amorphous HfO2 with 6.7 OH per nm², reaction Hf(OiPr)4 → Hf(OiPr)3* + OiPr* (Hf(OiPr)4 = tetraisopropoxohafnium), 2.39 nm² cell
functional: ωB97M-V//r2SCAN+rVV10
remark: r2SCAN+rVV10 missed its lab check on barriers; one patch of a glass that a learned potential made; other bonds change too; the saddle may be that of another motion
activation barrier from the adsorbed state: 1.57 eV
transition-state energy referenced to the reactants at infinite separation: -2.03 eV

chlorine-functionalized SiO2(101) in the α-cristobalite phase with 4.9 Cl per nm², reaction Cl* + MoOCl4 → MoOCl5* (bound by one of its O in the place of that Cl), 1.63 nm² of surface per supercell
functional: rev-vdW-DF2//r2SCAN+rVV10
remark: r2SCAN+rVV10 missed its lab check on barriers
activation barrier from the adsorbed state: 1.33 eV
transition-state energy referenced to the reactants at infinite separation: 0.92 eV

clean TiN(100), reaction RuCpEt(CO)2 → Ru(C5H5)Et(CO)* + CO* (RuCpEt(CO)2 = dicarbonyl(cyclopentadienyl)(ethyl)ruthenium) at a full inhibitor layer of butanethiol (bound by BuSH → C4H9S* + ½ H2; 5.6 per nm²), 1.78 nm² of surface per supercell
functional: r2SCAN+rVV10
remark: not checked against measurements; a structure isn't fully relaxed; from a constrained structure, not a true saddle; its electronic state is in doubt; other bonds change too; the reference layer relaxed to a lower form
activation barrier from the adsorbed state: 5.47 eV